[r2SCAN+rVV10] zinc blende ZnO with S on 4.17% of the anion sites, stress-free, Zn48O46S2 cell: V/N_cation = 23.88 Å3
[ωB97M-V/SMD//B3LYP-D4] first transition state (TS1) in the aqueous reaction of H2O with In(OH)2(H2O)-SbH2 (InSb model cluster, In-Sb bond cleavage), 3 further explicit waters, in pure water, hydrolysis; at this point: 2 In-O bonds form and In-Sb breaks: WBI(In–Sb_leaving) = 0.21, intrinsic atomic orbital (IAO) charge on the In center = 1.50 e, leaving Sb atom charge (IAO) = -0.43 e